First-principles data

We ran SevenNet-l3i5 (machine-learned potential) on LaCoAs (I41md) and found that its elastic constant C44 is 10.78 GPa, its Poisson's ratio (Hill average) is 0.417, its longitudinal speed of sound in a polycrystal is 3.913 km/s, its transverse speed of sound in a polycrystal is 1.474 km/s and its elastic Debye temperature is 181.4 K. We ran SevenNet-0 (machine-learned potential) on Ni2PtMn (#123) (remark: without LO-TO splitting) and found that its highest zone-center phonon is 218 cm⁻¹. We ran DD-PBE0 on AuAlSe2 (I-42d) and found that its calculated smallest direct gap is 0.909 eV. We ran PBE0 on InSbSSe2 (#156) and found that its calculated band gap is 1.39 eV.